With PBEsol on r²SCAN+rVV10 geometries, we obtain for an antipolar o-HfO2 (010) film (Pbca, freestanding, 4 cation layers thick) (indices in the a, b, c = 10.0, 5.2, 5.0 Å setting, adsorbate-free) (remark: not checked against measurements; it may have no barrier to the lower form; only metastable) a surface energy σ (mean of both faces) of 1.77 J/m², a relative energy with the bulk monoclinic (P21/c) phase set to zero of 738.8 meV per cation and a size of the vacuum-level shift from one face to the other of 0.00 eV.

Calculations on a substrate-free ZrO2 film with a thickness of 12 cation layers, cut parallel to the (011) plane of the polar Pca21 crystal (P along [001], double-sided H2O adsorption (3 per face) with 1 H⁺ removed at P+ and re-adsorbed at P−, all per 38 Å² cell) with PBEsol on r²SCAN+rVV10 geometries (remark: not checked against measurements) yield a surface energy σ (mean of both faces, relative to the crystal and free H2O at 0 K) of -0.19 J/m², a relative energy (references: bulk monoclinic P21/c and free H2O, 0 K) of 15.3 meV per cation and a total energy of the corresponding bulk phase relative to the bulk m-phase (P21/c) of 52.3 meV per cation.